DFT results

Crystal  Symmetry  System  Method  Density of states N(E) averaged over approximately EF ± 0.4 eV [states/eV per atom]  Spin polarization around the Fermi energy [%]  Total magnetic moment per cell [Bohr magnetons]  Maximum local spin moment [Bohr magnetons]
Co3Si  Fm-3m, no. 225  Ge_Si, 1 in 8  DFT-LDA  1.461  -64.57  26.41  1.284